{"formula": "HfO2", "sg": "P42/nmc", "case": "-1.6% uniaxial strain along [100]", "xc": "vdW-DF2", "elastic strain energy [meV per atom]": 1.645, "longitudinal stress in uniaxial tension (+) or compression (−) [GPa]": -2.998}
{"formula": "In1 O3 Sc1", "sg": "C2/m", "case": "+3% biaxial strain parallel to (010)", "xc": "PET-OMAD-S (machine-learned potential)", "elastic strain energy [meV per atom]": 19.12, "average of the two in-plane principal stresses (tension taken as positive) [GPa]": 7.931}
{"formula": "tetradymite-type Sb2SeTe2", "case": "+2.25% uniaxial deformation along [11-20]", "xc": "PBE+D4", "elastic strain energy [meV per atom]": 2.781, "longitudinal stress in uniaxial tension (+) or compression (−) [GPa]": 1.296}
{"formula": "Si4 Ti2 V1 W1", "sg": "Pmm2", "case": "-0.75% biaxial strain parallel to (001)", "xc": "SevenNet-l3i5 (machine-learned potential)", "remark": "doubtful: it relaxed to a cell whose proportions differ from the given one's by over 8%", "elastic strain energy [meV per atom]": 1.464, "average of the two in-plane principal stresses (tension taken as positive) [GPa]": -2.178}
{"formula": "Cs2 F6 Pd1", "sg": "Fm-3m", "case": "-2% uniaxial deformation along [111]", "xc": "PET-OMAD-S (machine-learned potential)", "elastic strain energy [meV per atom]": 0.445, "longitudinal stress in uniaxial tension (+) or compression (−) [GPa]": -0.359}
{"formula": "W3MoS7Se", "sg": "P3m1", "case": "-1% biaxial strain in the (0001) plane", "xc": "GFN1-xTB (tight binding)", "elastic strain energy [meV per atom]": 2.432, "average of the two in-plane principal stresses (tension taken as positive) [GPa]": -2.280}
{"formula": "LiInTe2 (lithium indium telluride)", "sg": "R3m", "case": "+2% biaxial strain parallel to (0001)", "xc": "GGA-PBEsol", "elastic strain energy [meV per atom]": 4.364, "average of the two in-plane principal stresses (tension taken as positive) [GPa]": 1.162}
{"formula": "GeSb2SeTe3", "case": "sheet, +2% biaxial strain in its plane", "xc": "optB88-vdW", "elastic strain energy [meV per atom]": 5.831, "average in-plane stress σ2D (+ tensile, − compressive) [N/m]": 1.988}
{"formula": "Mg1 O4 Si1 Zn1", "sg": "I2_12_12_1", "case": "+1.5% shear deformation between [010] and [100]", "xc": "SevenNet-l3i5 (machine-learned potential)", "elastic strain energy [meV per atom]": 0.526, "τ_shear [GPa]": 0.955}
{"formula": "rutile titanium dioxide", "sg": "P4_2/mnm", "case": "+1.2% biaxial strain parallel to (001)", "xc": "GFN1-xTB (tight binding)", "elastic strain energy [meV per atom]": 1.879, "average of the two in-plane principal stresses (tension taken as positive) [GPa]": 2.634}
{"formula": "2H-CuInO2", "sg": "P63/mmc", "case": "+1% uniaxial strain along [0001]", "xc": "PET-OMAD-S (machine-learned potential)", "elastic strain energy [meV per atom]": 1.088, "longitudinal stress in uniaxial tension (+) or compression (−) [GPa]": 2.538}
{"formula": "zinc blende gallium nitride", "sg": "F-43m", "case": "(110) in-plane biaxial strain of +2.4%, no out-of-plane cell relaxation", "xc": "PW91", "elastic strain energy [meV per atom]": 18.26, "average of the two in-plane principal stresses (tension taken as positive) [GPa]": 9.640}